First-principles data

Task: estimate the HSE06 result for Bi2Ca4O9 (P-3c1).
Answer: mean atomic volume 14.4 Å^3/atom

Q: What does Meep, on r2SCAN give for ThCr2Si2-type Ir2Si2Y?
A: The contrast for dense lines and spaces on the mask is 96.6 % and the mask ΔBF between two pitches is 5.8 nm.

Q: What does r2SCAN give for LiSc2O3 (Cmmm)?
A: The bulk resistivity at room temperature is 23.5 micro-ohm cm.

Task: estimate the r2SCAN result for LuO9Ta3 (P2_1/m).
Answer: formation energy from the elements -3.29 eV atom⁻¹

Q: What does r2SCAN+U give for Mn2O5Sr2 (Pbam)?
A: The MFP above which phonons contribute half of κL at 300 K from the Boltzmann transport equation with r²SCAN+U is 20.1 nm and the r2SCAN+U BTE 4ph share of heat-carrying phonon scattering at T = 300 K is 7.8 %.

Task: estimate the r2SCAN+rVV10, with independent particles result for Ba2Rh3Sn (R-3m).
Answer: extinction coefficient k of the film at 193 nm 1.61 and n (film, λ = 193 nm) 1.34

Task: estimate the r2SCAN result for CaAl2Si2-type As2BaCd2.
Answer: shear modulus μ 30 GPa and Young's modulus of elasticity 75 GPa

Task: estimate the phonons alone in PBEsol, at 300 K result for C2GeTi3 MAX phase.
Answer: electron MFP at 300 K 11.1 nm

Task: estimate the r2SCAN result for Bi10Se3 (R-3m).
Answer: visible light transmittance of a film 10 nm thick 11 %, LSPR quality factor −ε′/ε″ (λ = 633 nm) 0.00, R at 633 nm 57 %, reflectance difference between polarizations at 633 nm 7 points, avg. imaginary dielectric constant from band-to-band transitions (800–2500 nm) 27.0 and spectrally averaged (700–1350 nm) volume-normalised absorption of a small nanosphere in water 3.0 μm² per μm³

Task: estimate the r2SCAN result for the Be3Ni4Si (11-20) surface (R-3m) (without spin polarization).
Answer: workfunction 5.20 eV

Q: What does r2SCAN+rVV10 give for BeO3Zn2 (Imm2)?
A: The LTC in the direction of easiest heat flow at 300 K from the phonon Boltzmann equation at the r2SCAN level is 26.91 W m⁻¹ K⁻¹ and the ΔκL/κL from natural to isotopically pure composition (r2SCAN+vdW, 300 K) is 9.93 %.

Task: estimate the PBEsol result for FeSb4 (C2/m).
Answer: mean atomic volume 24.5 Å^3/atom

Q: What does r2SCAN give for AgAlS4Zn2 (I-42m)?
A: The ρ_calc is 4.01 g/cm3, the decomposition energy (negative if stable) is 13 meV atom⁻¹ and the energy of cohesion is 3.59 eV atom⁻¹.

Q: What does Boltzmann equation in r2SCAN+U give for CuO8Sb2Sr2 (C2/m) (remark: without scattering by spins)?
A: The κ_lat anisotropy ratio (max/min) at 300 K from BTE calculations using r2SCAN with a Hubbard U correction is 1.72, the smallest principal value of the lattice thermal conductivity tensor at 300 K from the Boltzmann transport equation with r²SCAN+U is 5.91 W m⁻¹ K⁻¹ and the average lattice thermal conductivity at 300 K (r2SCAN+U) is 8.26 W m⁻¹ K⁻¹.

Q: What does r2SCAN give for Hg2LiTh (Fm-3m)?
A: The mean atomic volume is 24.0 Å^3/atom.

Q: What does r2SCAN give for GaSeY2 (Cmcm)?
A: The magnetic moment is 0.00 μB/atom.

Q: What does r2SCAN give for RuCu2Zn5 (I4/mmm)?
A: The magnetic moment is 0.10 μB/atom.

Q: What does HSE06 give for AlInN2 (I-42d) (temperature: 300)?
A: The κL along c at 300 K (HSE06, phonon BTE) is 54.48 W m⁻¹ K⁻¹.

Q: What does r2SCAN+rVV10 give for MgCdBe2Se4 (I-42m)?
A: The formation energy from the elements is -0.94 eV atom⁻¹.

Q: What does DD-r2SCANH give for CuO2Tm (R-3m) (remark: 4f levels left out)?
A: The calculated band gap is 4.58 eV.

Task: estimate the r2SCAN result for AuMg2Pd3 (Cmmm).
Answer: magnetic moment 0.00 μB/atom

Task: estimate the HSE06 result for AlO6Y3 (Cmc2_1).
Answer: calculated band gap 6.08 eV

Q: What does r2SCAN give for the MgSe2Zn (100) surface (Pmn2_1)?
A: The surface energy per unit area is 0.47 J m⁻².

Task: estimate the strained cells' levels (r2SCAN, without spin-orbit coupling) result for CuZn2InSe4 (I-42m).
Answer: electron deformation potential 5.4 eV